Computed values

Task: estimate the LAK + Landauer transport result for H at the Σ9 (114)[1-10] symmetric tilt grain boundary in bcc Mo (interstitial, 2.37 solute atoms per nm²) (remark: the same calculation in r2SCAN missed its lab check on pure metals' clean boundaries; may not be converged).
Answer: additional specific resistance due to the solute -0.033 fΩ m², ASR (area-specific resistance) 0.924 fΩ m², mean electron reflection probability 52.2 % and conductance per area from the Landauer formula 0.5656 ×10¹⁵ S/m²

Q: What does PBEsol + Landauer transport give for Mn at the (10-13)[1-210] symmetric tilt grain boundary in hcp Ru (substituting for Ru, 4.5 solute atoms per nm²) (remark: the same calculation in r2SCAN missed its lab check on pure metals' clean boundaries; the functionals differ widely on the added resistance; what a magnetic solute adds depends strongly on the functional; may not be converged)?
A: The additional specific resistance due to the solute is 0.074 fΩ m², the ASR (area-specific resistance) is 0.394 fΩ m², the mean electron reflection probability is 40.8 % and the conductance per area from the Landauer formula is 1.036 ×10¹⁵ S/m².

Q: What does LAK + Landauer transport give for C interstitial at the asymmetric Σ27 (1 -4 1)/(-11 -4 5) grain boundary in fcc Cu (35.4° misorientation) (rank 3 among 65 sites, lowest MLIP energy first, solute density 1.23 nm⁻²) (remark: the same calculation in r2SCAN missed its lab check on pure metals' clean boundaries)?
A: The additional specific resistance due to the solute is 0.108 fΩ m², the ASR (area-specific resistance) is 0.279 fΩ m², the mean electron reflection probability is 24.0 % and the conductance per area from the Landauer formula is 0.8580 ×10¹⁵ S/m².

Q: What does LAK + Landauer transport give for oxygen interstitial at the Σ75 asymmetric grain boundary (3 -4 0)/(2 -11 10) in face-centered cubic rhodium, misorientation angle 52.2° (rank 148 among 164 sites, lowest MLIP energy first, solute density 0.92 nm⁻²) (remark: the same calculation in r2SCAN missed its lab check on pure metals' clean boundaries)?
A: The additional specific resistance due to the solute is 0.041 fΩ m², the ASR (area-specific resistance) is 0.443 fΩ m², the mean electron reflectivity seen from the (3 -4 0) grain is 51.2 %, the mean electron reflectivity seen from the (2 -11 10) grain is 50.7 % and the conductance per area from the Landauer formula is 1.149 ×10¹⁵ S/m².

Q: What does r²SCAN + Landauer transport give for Al substituting for Ru at the Σ7 (321)[-111] symmetric tilt grain boundary in CsCl-type RuAl (1.0 solute atoms per nm²) (remark: this method missed its lab check on pure metals' clean boundaries; may not be converged)?
A: The additional specific resistance due to the solute is 0 fΩ m², the ASR (area-specific resistance) is 1.12 fΩ m², the mean electron reflection probability is 60.5 % and the conductance per area from the Landauer formula is 0.5401 ×10¹⁵ S/m².

Task: estimate the r²SCAN + Landauer transport result for interstitial O at the Σ5 (210)[001] symmetric tilt grain boundary in CsCl-type NiAl (5.45 solute atoms per nm²) (remark: this method missed its lab check on pure metals' clean boundaries; the solute changed the boundary's structure; may not be converged).
Answer: additional specific resistance due to the solute 0.676 fΩ m², ASR (area-specific resistance) 1.49 fΩ m², mean electron reflection probability 60.3 % and conductance per area from the Landauer formula 0.4038 ×10¹⁵ S/m²